Computed values

| crystal | symmetry | system | method | remark | result |
|---|---|---|---|---|---|
| Ba4ZrSnO8 | C2/m | - | PBEsol | - | electron effective mass 0.50 mₑ |
| YScInN3 | Imm2 | - | LDA | doubtful | mh* (harmonic average over directions) 0.614 mₑ |
| orthorhombic Fe7Co | Immm | -0.5% (001) biaxial strain | MACE-MPA-0 (machine-learned potential) | - | mean atomic volume 11.8 Å³/atom |
| trigonal MoSeTe | P-3m1 | +2% (0001) biaxial strain | PBE+D3(BJ) | - | strain perpendicular to the (0001) plane -0.849 % |